1. Si-substituted InAlP2 (P-4m2, 6.25% of In atoms replaced, dopant density 6.8×10²⁰ cm⁻³), ordered alloy, periodically repeated neutral dopants, lattice constants fixed at the undoped r2SCAN values, no SOC: LAK on r2SCAN geometries (remark: not checked against measurements) valence-band shift ΔE_v relative to the undoped crystal, aligned at the host cores -0.048 eV, VBM spectral weight 95 %, Si contribution to the valence band maximum 0.2 %, CBM shift upon doping, with host-core alignment -0.085 eV, remaining spectral weight at the bottom of the conduction band 92 %, percentage contribution of silicon to the conduction band minimum (CBM) 5.2 %
2. anatase-phase TiO2 (space group I41/amd) with 6.25% of the Ti atoms replaced by Hf (1.8×10²¹ cm⁻³), periodically repeated neutral dopants, lattice constants fixed at the undoped r2SCAN values, no SOC: LAK on r2SCAN geometries (remark: not checked against measurements) valence-band shift ΔE_v relative to the undoped crystal, aligned at the host cores -0.021 eV, VBM spectral weight 99 %, Hf contribution to the valence band maximum 0.4 %, CBM shift upon doping, with host-core alignment 0.036 eV, remaining spectral weight at the bottom of the conduction band 92 %, percentage contribution of hafnium to the conduction band minimum (CBM) 0.6 %
3. BP (F-43m) with Te on 1.56% of the P sites (6.7×10²⁰ cm⁻³), periodic array of neutral dopants, at the undoped r2SCAN lattice, no spin-orbit coupling: r2SCAN meta-GGA (remark: not checked against measurements) valence-band shift ΔE_v relative to the undoped crystal, aligned at the host cores -0.025 eV, VBM spectral weight 99 %, Te contribution to the valence band maximum 1.0 %, CBM shift upon doping, with host-core alignment -0.059 eV, remaining spectral weight at the bottom of the conduction band 98 %, percentage contribution of tellurium to the conduction band minimum (CBM) 3.3 %
4. MgZnO2 (Pmc21) with 12.5% of the Mg sites occupied by Al (2.6×10²¹ cm⁻³), ordered alloy, periodically repeated neutral dopants, lattice constants fixed at the undoped r2SCAN values, no SOC: TASK on r2SCAN geometries (remark: not checked against measurements) valence-band shift ΔE_v relative to the undoped crystal, aligned at the host cores -0.113 eV, VBM spectral weight 93 %, Al contribution to the valence band maximum 0.2 %, CBM shift upon doping, with host-core alignment -0.313 eV, remaining spectral weight at the bottom of the conduction band 98 %, percentage contribution of aluminum to the conduction band minimum (CBM) 2.0 %